Calculated properties

With MACE-MPA-0 (machine-learned potential), we obtain for Ge5Si3 (space group P-4m2) an atomic volume of 22 Å³ per atom.

Calculations on SnAlNb6C2 (space group Fm-3m) with WC yield an electronic DOS in a window of about ±0.2 eV centered on the Fermi energy of 1.493 states/eV per atom.